Calculated properties

With hybrid DFT (HSE06), we obtain for the La_Hf–Mg_Hf pair in hafnium oxide (HfO2) [Pca2_1, orthorhombic] (in its lowest form at each charge) (remark: not checked against measurements) a formation energy relative to the unstrained crystal at -1.5% hydrostatic volume strain, charge -1, Fermi energy at the valence band edge of 249 meV, a formation energy relative to the unstrained crystal at +1.5% hydrostatic volume strain, charge -1, Fermi energy at the valence band edge of -249 meV, a formation enthalpy change of the defect in charge state -1 with -2% equibiaxial strain in the (001) plane, Fermi energy at the valence-band edge of 270 meV, a formation enthalpy change of the defect in charge state -1 with +2% equibiaxial strain in the (001) plane, Fermi energy at the valence-band edge of -345 meV, a change in defect formation energy at -1% strain under uniaxial stress along [100], charge state -1, Fermi level at the VBM of 44 meV and a change in defect formation energy at +1% strain under uniaxial stress along [100], charge state -1, Fermi level at the VBM of -49 meV.

With HSE06 on r2SCAN geometries, we obtain for an O atom (bonded to 2 Ga and 1 Zn; 2.58 Å from the defect) at an O vacancy holding one H (charge +1; as H on metal; the missing O was bonded to 3 Ga; nearest metals Ga at 1.6 Å, Ga at 1.9 Å, Ga at 2.3 Å, Ga at 3.2 Å and Ga at 3.6 Å) in a-Ga-Zn-O (cation ratio Ga:Zn = 5:1) (remark: such values missed their lab check; a learned potential made the glass; includes a lasting rearrangement of the glass) a ¹⁷O quadrupolar coupling constant C_Q of -3.61 MHz.

Calculations on dissociation of adsorbed Al(CH3)2Cl2 into adsorbed Al(CH3)Cl2 and CH3 on the Al-terminated (110) surface of D0₂₃ ZrAl3 with harmonic transition-state theory on r2SCAN+rVV10//rev-vdW-DF2 (remark: the same calculation in rev-vdW-DF2 missed its lab check on barriers; the saddle is mainly another motion than the bond's breaking; further bonds break past the saddle) yield a log10 k_f(200 °C) in s⁻¹ of 6.8, a log10 k_f(300 °C) in s⁻¹ of 7.8, a log10 k_f(400 °C) in s⁻¹ of 8.5 and a log10 k_b (s⁻¹ per site, unit coverages) at 300 °C of 3.7.

Calculations on the band of the Mo-O stretch of O bonded to Mo (one mode per cell) at the reacting site after the step MoO2Cl2 → MoO2Cl* + Cl* on uncovered rutile SnO2(110) slab (1.3 nm² cell) with rev-vdW-DF2 (remark: not checked against measurements; the product may have lower forms) yield an infrared band strength per cell for out-of-plane polarisation of 70 km/mol.

With ωB97M-V/SMD//B3LYP-D4, we obtain for HF-induced Si–C bond rupture in SiF3-CH2Si(OH)3 (a molecular model of SiC or SiCO) in aqueous media (3 further explicit waters, etchant at 1 mol/L, associative path) (remark: this method missed its lab check) an electronic energy of the pre-reaction complex with respect to the separated reactants of -35.9 kJ mol⁻¹, an electronic energy of TS1 (Si–F bond formation and H transfer) relative to the separated reactants of -26.5 kJ mol⁻¹, a relative electronic energy of the adduct intermediate (separated reactants set to zero) of -56.5 kJ mol⁻¹, an electronic energy of the second transition state relative to the separated reactants (Si-O forms, Si-C breaks and H transfer) of 78.5 kJ/mol and an electronic energy of the exit-channel complex relative to the separated-reactant asymptote of -148.7 kJ mol⁻¹.

With a mean-field microkinetic model on rev-vdW-DF2 (worse than guessing on published processes), we obtain for a Rh(111) substrate under thermal ALD cycles of Rh(MeCp)(chd) followed by O2 (doses: 10 Pa for 2 s then 100 Pa for 10 s, with 5 s purges, chd: 1,3-cyclohexadiene) (remark: this model missed its lab check; depends on steps whose barriers are unknown; the model has no sink for the precursor's carbon, so any that stays limits growth; the precursor may go on decomposing, so the real window may end far lower; the film may be impure) a minimum ALD-window substrate temperature (50–400 °C scanned) of 150 °C.

Calculations on the reaction O-H* + Si2Cl6 → O-SiCl3* + SiHCl3 (first ligand exchange; SiCl3 = trichlorosilyl) on amorphous SiO2 with 4.1 × 10¹⁴ OH groups/cm² (1.45 nm² cell) with r2SCAN+rVV10 (remark: this method missed its lab check on barriers; a lower path may exist; one patch of a glass that a learned potential made) yield a ΔE‡ relative to the adsorbed reactants of 1.64 eV, a transition state energy E_TS referenced to the non-interacting reactants of 0.92 eV, an activation barrier for the reverse reaction, starting from the adsorbed products of 2.97 eV and an overall barrier height including desorption, max(E_j − E_i) over all states i and later states j of 1.64 eV.

With r2SCAN molecular dynamics, we obtain for the recoil ejection of H from the surface of initially bare Si(100), with buckled dimers (p(2×2)), then modified (added H: 8.5 per nm²) (kick along the outward normal to the H atom, which has 1 H-Si bond to the surface and is outermost, 1.18 nm² cell at 0 K, one trajectory after a recoil of 3.702 eV) a magnetization integrated over the atomic spheres of the H at 2.13 fs of 0.00 Bohr magnetons, a magnetization integrated over the atomic spheres of the H at 4.93 fs of 0.00 Bohr magnetons, a magnetization integrated over the atomic spheres of the H at 9.1 fs of 0.32 Bohr magnetons and a magnetization integrated over the atomic spheres of the H at 15.04 fs of 0.36 Bohr magnetons.

Calculations on Co on Ti's site at the I2 stacking fault on (0001) in Ti [P6_3/mmc, hexagonal] with PBEsol on r2SCAN geometries (remark: not checked against measurements; a lower structure may be missing; this method finds another magnetic state) yield a segregation energy at the site closest to the fault plane (negative = bound) of 0.006 eV.

Calculations on AlP [F-43m] (in shear on (111) along [1-10], other stresses relaxed) with DFT (r2SCAN) yield an Al-P bond length (most elongated bond of this type) under a shear strain of 17.5% of 2.392 Å, an Al-P bond length (most elongated bond of this type) under a shear strain of 21% of 2.401 Å, an Al-P bond length (most elongated bond of this type) under a shear strain of 24.5% of 2.411 Å, an Al-P bond length (most elongated bond of this type) under a shear strain of 28% of 2.422 Å, an Al-P bond length (most elongated bond of this type) under a shear strain of 31.5% of 2.433 Å and an Al-P bond length (most elongated bond of this type) under a shear strain of 35% of 2.444 Å.

With DFT (r2SCAN), we obtain for a Zn atom (with a share of the trapped electrons; neighbours O at 1.94, 1.97 and 2.35 Å; nearest metal Ga at 2.39 Å; 3.24 Å from the defect) at an O vacancy holding one H (charge -1; as H on metal; the missing O was bonded to 1 In and 3 Zn; nearest metals Zn at 2.0 Å, Zn at 2.2 Å, In at 2.2 Å, Zn at 2.4 Å and Zn at 3.2 Å) in amorphous In-Ga-Zn oxide (In:Ga:Zn = 2:1:3) (remark: a learned potential made the glass; it may ionize in a larger cell; metals trap two of the electrons, and in HSE06 such forms are almost never as stable as charge +1) an increase in s-electron count within the atomic sphere relative to the same atom without the defect of 0.12.

With ωB97M-V//PBE0-D3(BJ), we obtain for the gas-phase reaction CF2C(OH)CHC(CF3)OH → CF2C(O)CHC(CF3)OH + H (remark: not checked against measurements) a 298 K enthalpy of reaction of 297.1 kJ mol⁻¹.